DFT results

crystal  case  theory  bond-stretching force constant k between Zn and its 4th closest O atom [eV/Å²]
monoclinic zirconium dioxide  Zn substituting for Zr, charge state -2  HSE06 hybrid DFT  0.3